Simulation summary

optB86b-vdW run on Pd2S3 (Pmmn) finished: heat of formation = -0.28 eV/atom
r2SCAN run on Hf3TiN2 (C2/m), (201) surface finished: surface energy γ = 2.10 J/m^2
r2SCAN run on Cu2InS3 (Fdd2) finished: atomic volume = 19.8 Å³ per atom
HSE06 run on SrNaAs (P-62m) finished: theoretical band-gap energy = 1.55 eV
r2SCAN run on IrCo3 (Pm-3m), dilute Ni dopant finished: solution enthalpy ΔH_sol of nickel = 0.00 eV, Ni solution enthalpy at saturation = 0.08 eV, ΔV_rel(Ni) = -4.5 Å^3
r2SCAN run on Cu16NiFe7Sn8Se32 (Cm) (remark: the magnetic order is undecided) finished: largest atomic magnetic moment = 3.28 μ_B, magnetization = 0.02 T
r2SCAN run on MgBe35C36N72 (I-42m) finished: heat of formation = -0.54 eV/atom
HSE06 run on SnSc2Te4 (C2/m) finished: theoretical band-gap energy = 0.44 eV